[PBEsol on r²SCAN geometries] N3Nb4 in I4/mmm, Ir_{N}, the lowest of the inequivalent sites (remark: not checked against measurements): solution energy of Ir relative to bulk Ir and N2 = 7.28 eV
[r²SCAN+rVV10 on r²SCAN geometries] Ru atom dissolved interstitially in amorphous Y2O3, charge +2, Fermi level at mid-gap, mean over cells' lowest sites (remark: not checked against measurements; a learned potential made the glass; the glass settled further in some cells): solution energy referenced to bulk Ru = 2.16 eV, insertion energy relative to an isolated Ru atom = -4.51 eV
[PBEsol on r²SCAN geometries] Ni3Si (trinickel silicide) in Pm-3m, vanadium dopant on a silicon site, rich limits set by the pure elements or spontaneous vacancies, ignoring other compounds (remark: not checked against measurements): heat of solution of bulk vanadium at the Ni-rich limit = -0.99 eV, heat of solution of bulk vanadium at the Si-rich limit = 1.12 eV
[r²SCAN+rVV10 on rescaled r²SCAN geometries] TiSi2 (titanium disilicide) in Cmcm, one I atom captured by the Si monovacancy, the lowest of the inequivalent Si sites, I next to 4 Ti and 8 Si, including the vacancy's formation, I taken from I2 gas, removed Si referred to the pure element (remark: not checked against measurements): heat of solution without zero-point correction = 4.04 eV, solution energy E_sol with r²SCAN ZPE = 4.07 eV
[r²SCAN+rVV10 on rescaled r²SCAN geometries] Ni3Al (trinickel aluminide) in Pm-3m, one S atom captured by the Al monovacancy, S next to 12 Ni, including the vacancy's formation, S taken from S2 gas, removed Al referred to the pure element (remark: not checked against measurements; run without spin, though r2SCAN would give the crystal moments): heat of solution without zero-point correction = 1.31 eV, solution energy E_sol with r²SCAN ZPE = 1.32 eV
[RPBE on r²SCAN geometries] Ti (titanium) in P6_3/mmc, Os_{Ti} (remark: not checked against measurements): solution energy of Os relative to bulk Os = -0.32 eV
[PBEsol on r²SCAN geometries] Mn atom dissolved interstitially in amorphous HfSiO4, charge +1, Fermi level at mid-gap, mean over cells' lowest sites (remark: not checked against measurements; a learned potential made the glass; charge or spin leaves the guest in some cells): solution energy referenced to bulk Mn = 1.37 eV, insertion energy relative to an isolated Mn atom = -3.19 eV
[r²SCAN+rVV10 on r²SCAN geometries] Ir atom dissolved interstitially in amorphous AlN, charge +1, Fermi level at mid-gap, mean over cells' lowest sites (remark: not checked against measurements; a learned potential made the glass; the glass settled further in some cells): solution energy referenced to bulk Ir = 2.85 eV, insertion energy relative to an isolated Ir atom = -4.72 eV
[PBEsol on r²SCAN geometries] CoSi2 (cobalt disilicide) in Fm-3m, Fe_{Si}, rich limits set by the pure elements or spontaneous vacancies, ignoring other compounds (remark: not checked against measurements): heat of solution of bulk iron at the Co-rich limit = 0.23 eV, heat of solution of bulk iron at the Si-rich limit = 1.10 eV
[r²SCAN] AlMo3 in Pm-3n, Be_{Mo}, rich limits set by the pure elements or spontaneous vacancies, ignoring other compounds (remark: not checked against measurements): heat of solution of bulk beryllium at the Mo-rich limit = 1.73 eV, heat of solution of bulk beryllium at the Al-rich limit = 1.39 eV
[PBE0-D3(BJ) on r²SCAN+rVV10 geometries] amorphous GeS2 network, one H2O molecule, at one cell's lowest site, centred 2.44 Å from the nearest atom of the undisturbed glass, closest contact O to Ge 1.91 Å (remark: not checked against measurements; a learned potential made the glass; bonds of the glass change): insertion energy (from the gas phase, negative when bound) = -0.61 eV
[RPBE on r²SCAN geometries] Mo3Si in Pm-3n, V on Si's site (remark: not checked against measurements): defect formation energy of dissolved V, chemical potentials fixed by bulk V and bulk Si = 1.39 eV